First-principles data

SnH₃BrClF (Pnma) by r2SCAN+D3(BJ) (remark: doubtful) => mean electron mass 2.92 electron masses
InAlTeSe₂ (Cm) by LDA (remark: doubtful: the gap is so narrow that the bands may be inverted) => mean electron mass 0.10 electron masses
Na₄K₂I₅Cl (C2/m) by HSE06 => mean electron mass 0.32 electron masses
ordered Hg₀.₄Mg₀.₆Se (R3m) by PBEsol+D3 => mean electron mass 0.06 electron masses
lithium hafnium rhodium germanide (LiHfRhGe) (F4̄3m) by LDA => mean electron mass 0.66 electron masses
pyrite PtN₂, +1% uniaxial strain parallel to [001] by PBEsol (remark: doubtful) => mean electron mass 0.69 electron masses
tantalum iridium antimonide (Ta₄Ir₅Sb₅) (I4̄) by r2SCAN => mean electron mass 0.58 electron masses
C₂H₂N₄O₁₂ (P2₁/c), (010) plane strained biaxially by +1.2% by HSE06+D3(BJ) => mean electron mass 7.41 electron masses
C₁₆H₁₀HgN₄O₂ (P1̄), at 1.5 GPa by r2SCAN+D3(BJ) => mean electron mass 0.80 electron masses
ZrO2 (P42/nmc), +1.5% shear strain between [001] and [110] by r2SCAN => mean electron mass 0.83 electron masses
ScB₃N₄ (Cm) by r2SCAN+rVV10 => mean electron mass 0.70 electron masses
ordered Mg₀.₅Zn₀.₅SiO₃ (P3m1) by PBEsol => mean electron mass 0.31 electron masses
yttrium scandium aluminum nitride (Y₃Sc₃Al₂N₈) (R3m) by r2SCAN => mean electron mass 0.31 electron masses
cesium rhodium nickel sulfide (Cs₂Rh₂NiS₄) (Cmme) by PBEsol (remark: doubtful: the gap is so narrow that the bands may be inverted) => mean electron mass 3.84 electron masses
potassium ytterbium selenide (KYbSe₂) (P6₃/mmc) by r2SCAN => mean electron mass 0.52 electron masses
ordered KSbTe₀.₅Se₁.₅ (P1) by LDA => mean electron mass 0.36 electron masses